Simulation summary

crystal & space group & functional & net magnetic moment [μB/atom] \\
\hline
Y$_{3}$Ni$_{8}$Pd intermetallic & R3m & DFT-r2SCAN & 0.1 \\